DFT results

1. YMnVSi2 (I-4m2, No. 119): r²SCAN (remark: doubtful) density of states within about 0.2 eV of the Fermi energy 0.493 states/eV per atom, spin polarization near the Fermi level -34.74 %, GH 61.87 GPa, E_VRH 154.2 GPa, C11 140.4 GPa, C12 88.65 GPa
2. Ta2W (001) surface (I4/mmm, No. 139), film 9.8 angstroms in thickness: HSE06 density of states within about 0.2 eV of the Fermi energy 0.371 states/eV per atom
3. ordered PbS0.25Se0.75 (010) surface (C2/m, No. 12), film 4.3 angstroms in thickness: r²SCAN nearest-neighbor distance averaged over all atoms 2.785 angstrom, slab thickness d between the centres of the outermost atoms 2.222 angstrom, shortest nearest-neighbor distance 2.713 angstrom
4. ordered Mg0.5Zn0.5Te (010) surface (Pna2_1, No. 33), film 8.9 angstroms in thickness: PBEsol+D3(BJ) valence band maximum below the vacuum level 5.61 eV
5. Rb2TeCl2Br4 (I4/m, No. 87), S-on-Te substitution, site fraction 1/4: LDA (remark: doubtful: it includes the strain energy of another functional's geometry) substitution energy E_sub 1.37 eV
6. YVO4 (I4_1/amd, No. 141): HSE06 theoretical largest spacing between adjacent energy levels near the Fermi level 4.490 eV, theoretical energy of the lowest unoccupied state relative to the highest occupied state 4.490 eV; vs experimental value: band gap 3.8 eV
7. phi-AgIn2, Au-on-Ag substitution, site fraction 1/8: r2SCAN+D3(BJ) substitution energy E_sub -0.50 eV
8. RhAgF6 (R-3): r²SCAN unit-cell parameter a 5.042 angstrom, length of lattice vector c 14.52 angstrom
9. PdTeO3 (P21/m), N substituting for O (3-fold site), 1 in 18: HSE06 theoretical largest spacing between adjacent energy levels near the Fermi level 1.518 eV, theoretical energy of the lowest unoccupied state relative to the highest occupied state 1.518 eV, total magnetic moment per cell 1 Bohr magnetons, maximum site-projected spin moment 0.467 Bohr magnetons
10. Th2S2SeH2 (R-3m, No. 166), sheet, thickness of 3 layers: TASK theoretical lowest direct bandgap 3.660 eV
11. TaPtS2Se2 (P3m1, No. 156): rVV10 density of states within about 0.4 eV of the Fermi energy 0.336 states/eV per atom
12. La2Ir3Hg (R-3m, No. 166): HSE12s theoretical bandgap energy 0.00 eV
13. KGeF3 (P2_1/m, No. 11): r2SCAN+SOC (remark: doubtful: it includes the strain energy of another functional's geometry) formation enthalpy -2.63 eV atom⁻¹
14. MgTaGe (P4/nmm, No. 129): r²SCAN volume 18.6 Å^3/atom
15. Zr2PtSi2Ge, (100) film, around 8 Å in thickness, indices relative to the ordered structure's axes, outermost Ge exchanged for Ti: PBEsol net spin moment 0.13 μB/atom
16. Ti2RuSi2, (100) film, around 9 Å in thickness, indices relative to the ordered structure's axes, outermost Ti exchanged for Ta: HISS work function Φ 4.47 eV
17. Pd5AuCu4 (Amm2, No. 38): PBEsol (remark: doubtful: the cell and its end members may not have kept one structure) Au3Cu2–Pd3Cu2 mixing energy (I4/mmm endmembers as reference) -27.48 meV/atom
18. Y4ScGa3C4O4 (Pm, No. 6): PBEsol theoretical bandgap energy 0.55 eV
19. Hf4GaSnN2 (11-20) surface (P-6m2, No. 187), film 4.8 angstroms in thickness: r2SCAN+SOC work function Φ 3.48 eV
20. In5Ga3Se6S2 (P3m1, No. 156): rVV10 formation enthalpy -0.53 eV atom⁻¹
21. Ti2IrGe2 (100) surface (P4/mnc, No. 128), film 6.4 angstroms in thickness: HSE03 work function Φ 3.95 eV
22. Hf3S2Te4 (P3m1, No. 156), I-on-Te substitution (site 1 of 4), site fraction 1/16: PET-OMat-S (machine-learned potential) (remark: doubtful: it includes the strain energy of another functional's geometry) substitution energy E_sub -0.19 eV
23. In6PAs5 (R3, No. 146): PBEsol theoretical energy of the lowest unoccupied state relative to the highest occupied state 0.000 eV
24. Sr3Ga2As4 (C2/c, No. 15), neutral vacancy on the As sublattice (site 2 of 2), 36-atom supercell, referenced to the pure elements: r2SCAN+D3(BJ) (remark: doubtful: it includes the strain energy of another functional's geometry) E_f 2.78 eV